DFT results

At the HSE06 on r2SCAN geometries level, an O atom (bonded to 2 In and 1 Zn; 3.55 Å from the defect) at interstitial H (charge +1; as a hydroxyl; nearest metals Zn at 2.4 Å, Zn at 2.5 Å, Ga at 2.6 Å, In at 2.7 Å and In at 2.8 Å) in a-In–Ga–Zn–O with cation ratio In:Ga:Zn = 4:2:3 (remark: such values missed their lab check; a learned potential made the glass) shows a C_Q(¹⁷O) of -5.93 MHz.
At the ωB97M-V/SMD//B3LYP-D4 level, the aqueous cleavage of the Si-Si bond of Si(OH)3-SiH3 (a cluster model of silicon) by F⁻ (no further explicit waters, etchant at 1 mol/L, associative path) (remark: this method missed its lab check; with so few waters the separated reactants lie too high, so the etchant seems too reactive) shows a ΔG of the product complex vs. separated reactants (25 °C) of -143.8 kJ/mol.
At the ωB97M-V//ωB97X-D3(BJ) level, the gas-phase dissociative electron attachment e⁻ + Ti(OtBu)3 → Ti(OtBu)2 + OtBu⁻ (remark: not checked against measurements) shows a thermodynamic threshold energy at 0 K of 2.94 eV.
According to r2SCAN+rVV10, SiH4 adsorbed on 2×1-reconstructed Si(100) with both atoms of each dimer terminated by one H apiece (1.18 nm² cell) has a Δμ per cell on adsorption (positive for positive end outward) of 0.00 e Å, a zero-point energy correction to the adsorption energy of 0.04 eV and an entropy of adsorption in the harmonic approximation at 250 °C and 1 bar of -104 J/(mol K).